First-principles data

According to HSE06 hybrid DFT, the Zn_Ga–Fe_Ga pair in GaN (charge -1, spin 5/2, about Cs symmetry, nucleus: Ga with 4 N at 1.94 to 1.95 Å, 3.19 Å from the atom with the most spin, mean of 2 alike, the higher in isotropic coupling's size of 2 such) (remark: the isotropic part lacks core polarization) has a principal ⁶⁹Ga hyperfine value (smallest in size) of 5.18 MHz, a principal ⁶⁹Ga hyperfine value (middle in size) of 5.95 MHz and a principal ⁶⁹Ga hyperfine value (largest in size) of 8.26 MHz.